Computed values

the gas-phase silylation ZnCl2 + SiHCl3 → Zn(SiCl3)Cl + HCl by PBE0-D3(BJ)//ωB97X-D3(BJ) (remark: not checked against measurements) => enthalpy of activation at 298 K (singlet pathway, from separated reactants) 170.3 kJ/mol
addition reaction WOF4 + H2O → W(OH)2F4 in the gas phase by r2SCAN-D4//ωB97X-D3(BJ) (ωB97X-V for some structures) (remark: not checked against measurements) => enthalpy of activation at 298 K (singlet pathway, from separated reactants) 48.1 kJ/mol
the gas-phase reaction Ti(NHtBu)(OMe)3 → Ti(NH2)(OMe)3 + Me2C=CH2 by r2SCAN-D4//PBE0-D3(BJ) (remark: not checked against measurements) => enthalpy of activation at 298 K (one step) 271.2 kJ/mol
gas-phase reaction SiHMe(OEt)2 + H2O → SiMe(OH)(OEt)2 + H2 by CCSD(T)//PBE0-D3(BJ) (remark: not checked against measurements; the barrier from the reactants' complex may be much higher) => one-step enthalpic barrier at 298 K, measured from the isolated reactants 137.3 kJ/mol
gas-phase reaction MoO2(acac)2 → MoO2(CH3C(O)CHC(CH2)O) + Hacac, Hacac: acetylacetone (enol), acac: acetylacetonate by ωB97M(2)//PBE0-D3(BJ) (remark: the same calculation in ωB97M-V missed its lab check on main-group barriers; the saddle lies below the separated products) => activation enthalpy at 298 K (one step) 178.2 kJ/mol
gas-phase reaction VCp2 + H2O → VCp(OH) + CpH by r2SCAN-D4//PBE0-D3(BJ) (remark: not checked against measurements; the saddle lies below the separated products; the barrier from the reactants' complex may be much higher) => one-step enthalpic barrier at 298 K, measured from the isolated reactants 88.0 kJ/mol
gas-phase reaction MoOCl4 + Si(OOH)(OSiH3)3 → MoO(OOSi(OSiH3)3)Cl3 + HCl, second reactant: a molecular model of a hydroperoxide; surface modeled: silica by ωB97M-V//ωB97X-D3(BJ) (remark: not checked against measurements) => enthalpy of activation at 298 K (singlet pathway, from separated reactants) 9.4 kJ/mol
gas-phase reaction Mo(OMe)6 + H2O → Mo(OH)(OMe)5 + MeOH by r2SCAN-D4//PBE0-D3(BJ) (remark: not checked against measurements; the barrier from the reactants' complex may be much higher) => one-step enthalpic barrier at 298 K, measured from the isolated reactants 46.3 kJ/mol
gas-phase reaction Al(CH3)F2 → AlF + CH3F by ωB97M-V//PBE0-D3(BJ) (remark: this method missed its lab check on main-group barriers; the program warned about an electronic state) => activation enthalpy at 298 K (one step) 430.5 kJ/mol
gas-phase abstraction Rh(acac)(cod) + H → Rh(cyclo[CH2CH2CHCHCH2CHCHCH])(acac) + H2, acac: acetylacetonate, cod: 1,5-cyclooctadiene by ωB97M-V//ωB97X-D3(BJ) (remark: this method missed its lab check on activation energies) => activation enthalpy at 298 K relative to the separated reactants on the doublet surface 16.2 kJ/mol
the gas-phase reaction Mg(NEtMe)2 + NH3 → Mg(NH2)(NEtMe) + HNEtMe by PBE0-D3(BJ) (remark: not checked against measurements; the saddle lies below the separated products; the reactants first form a complex; the barrier from the reactants' complex may be much higher) => one-step enthalpic barrier at 298 K, measured from the isolated reactants -62.8 kJ/mol, ΔS_act at 298 K, 1 bar (one step, reactants at infinite separation) -153 J/(mol K)
gas-phase reaction HfCp2Cl2 + Si(O)(OSiH3)2 → Hf(OSi(OSiH3)2(cyclo[CHCHCHCHCH]))CpCl2, second reactant: a molecular model of a silanone, which is an Si=O; surface modeled: silica by ωB97M-V//ωB97X-D3(BJ) (remark: not checked against measurements) => enthalpy of activation at 298 K (singlet pathway, from separated reactants) 48.6 kJ/mol
the gas-phase reaction Sn(OMe)4 + HF → SnF(OMe)3 + MeOH by PBE0-D3(BJ) (remark: not checked against measurements; the saddle lies below the separated products; the reactants first form a complex; the barrier from the reactants' complex may be much higher) => one-step enthalpic barrier at 298 K, measured from the isolated reactants -39.3 kJ/mol, ΔS_act at 298 K, 1 bar (one step, reactants at infinite separation) -148 J/(mol K)
gas-phase reaction Te(OiPr)2 → Te(OH)(OiPr) + propene by CCSD(T)//PBE0-D3(BJ) (remark: not checked against measurements) => enthalpy of activation at 298 K (one step) 236.7 kJ/mol
gas-phase reaction GeMe3(NEtMe) → GeMe3(NHMe) + C2H4 by ωB97M-V//PBE0-D3(BJ) (remark: not checked against measurements) => enthalpy of activation at 298 K (one step) 257.0 kJ/mol, Δ‡G (one step, 298 K, 1 bar) 257 kJ/mol, Δ‡G (one step, 500 K, 1 bar) 258 kJ/mol, Δ‡G (one step, 700 K, 1 bar) 259 kJ/mol
gas-phase reaction Ga(NEt2) → GaH + EtN=CHMe by CCSD(T)//PBE0-D3(BJ) (remark: not checked against measurements; the saddle lies below the separated products) => enthalpy of activation at 298 K (one step) 133.2 kJ/mol